Simulation summary

copper gallium selenide (P4/mmm), +3% uniaxial strain along [001], other dimensions held
functional: PET-MAD-S 1.6 (machine-learned potential)
energy relative to the unstrained cell: 6.119 meV/atom
uniaxial stress, positive in tension: 3.349 GPa

ordered Mg₀.₅Zn₀.₅S₀.₅Se₀.₅ (P3m1), +2% biaxial strain in the (0001) plane
functional: DFT (r2SCAN)
energy relative to the unstrained cell: 5.857 meV/atom
mean in-plane stress, positive in tension: 2.065 GPa

ordered Zr₀.₅Ti₀.₅O₂ (Pmn2₁), +2% uniaxial strain along [100]
functional: rigid-ion Morse (force field)
energy relative to the unstrained cell: 4.943 meV/atom
uniaxial stress, positive in tension: 4.043 GPa

Hf₃S₅Se, isolated sheet, +1.5% biaxial strain in its plane
functional: PET-OMAD-S+D3(BJ) (machine-learned potential)
energy relative to the unstrained cell: 4.409 meV/atom
mean in-plane stress, positive in tension: 1.236 N/m

Ga₂GeTe₄ (R3m), +1.6% biaxial strain in the (0001) plane, other dimensions held
functional: rev-vdW-DF2
energy relative to the unstrained cell: 4.681 meV/atom
mean in-plane stress, positive in tension: 1.684 GPa

ordered Ga₀.₅Al₀.₅N (R-3m), -1% biaxial strain in the (0001) plane
functional: PET-MAD-S 1.6 (machine-learned potential)
energy relative to the unstrained cell: 3.788 meV/atom
mean in-plane stress, positive in tension: -7.018 GPa

Mg3Sb2 (P-3m1), -0.5% biaxial strain in the (11-20) plane
functional: PET-OMat-S (machine-learned potential)
energy relative to the unstrained cell: 0.299 meV/atom
mean in-plane stress, positive in tension: -0.341 GPa

ordered Sn₁.₅Ge₁.₅N₄ (P-6), +3% biaxial strain in the (0001) plane
functional: PET-MAD-S 1.6 (machine-learned potential)
energy relative to the unstrained cell: 21.48 meV/atom
mean in-plane stress, positive in tension: 8.053 GPa

SiO2 (C2), -1% biaxial strain in the (001) plane
functional: non-SCC DFTB (tight binding)
energy relative to the unstrained cell: 1.180 meV/atom
mean in-plane stress, positive in tension: -1.178 GPa

Co₂CuRu (Cm), -3% biaxial strain in the (100) plane
functional: SevenNet-0 (machine-learned potential)
energy relative to the unstrained cell: 22.06 meV/atom
mean in-plane stress, positive in tension: -10.57 GPa

ordered Ti₀.₅Zr₀.₅S₂ (P-3m1), +1.2% biaxial strain in the (0001) plane
functional: CHGNet 0.3.0+D3(BJ) (machine-learned potential)
energy relative to the unstrained cell: 1.569 meV/atom
mean in-plane stress, positive in tension: 1.218 GPa

alpha-cristobalite germanium oxide (P4₁2₁2), +2.4% biaxial strain in the (001) plane
functional: PET-OMat-S (machine-learned potential)
energy relative to the unstrained cell: 2.644 meV/atom
mean in-plane stress, positive in tension: 1.075 GPa